Simulation summary

According to harmonic transition-state theory on RPBE//rev-vdW-DF2, the reaction Rh(C2H5)F* → Rh(C2H5)* + F* on Al/Rh-terminated RhAl(110) has a log10 of the forward rate constant in s⁻¹ (200 °C) of 10.3, a log10 of the forward rate constant in s⁻¹ (300 °C) of 10.7, a log10 of the forward rate constant in s⁻¹ (400 °C) of 11.0 and a log10 of the backward rate constant in s⁻¹ (300 °C, per site at unit coverages) of 6.2. At the harmonic transition-state theory on rev-vdW-DF2 level, NH$_{3}$* + I* -> NH$_{2}$* + HI* on Rh (111) (remark: this method missed its lab check on barriers; only an estimate, as no saddle converged) shows a log10 of the forward rate constant in s⁻¹ (200 °C, per site at unit coverages) of -12.6, a log10 of the forward rate constant in s⁻¹ (300 °C, per site at unit coverages) of -8.1, a log10 of the forward rate constant in s⁻¹ (400 °C, per site at unit coverages) of -4.9 and a log10 of the backward rate constant in s⁻¹ (300 °C, per site at unit coverages) of 9.4. According to harmonic transition-state theory on RPBE//rev-vdW-DF2, the surface reaction CH$_{3}$CHO* → CH$_{3}$CO* + H* on the Si-terminated IrSi(011) surface (axes b < a < c) has a log10 of the forward rate constant in s⁻¹ (200 °C) of 7.8, a log10 of the forward rate constant in s⁻¹ (300 °C) of 8.7, a log10 of the forward rate constant in s⁻¹ (400 °C) of 9.4, a log10 of the backward rate constant in s⁻¹ (300 °C, per site at unit coverages) of 6.5 and a log10 of the reaction probability per collision from the gas (300 °C) of -3.2. At the harmonic transition-state theory on optB88-vdW//rev-vdW-DF2 level, the reaction NiCl2* → NiCl* + Cl* on Si-terminated NiSi2(111) (remark: the same calculation in rev-vdW-DF2 missed its lab check on barriers; it probably has a faster way to split) shows a log10 of the forward rate constant in s⁻¹ (200 °C) of 11.4, a log10 of the forward rate constant in s⁻¹ (300 °C) of 11.5, a log10 of the forward rate constant in s⁻¹ (400 °C) of 11.6, a log10 of the backward rate constant in s⁻¹ (300 °C, per site at unit coverages) of 4.7 and a log10 of the reaction probability per collision from the gas (300 °C) of 0.0.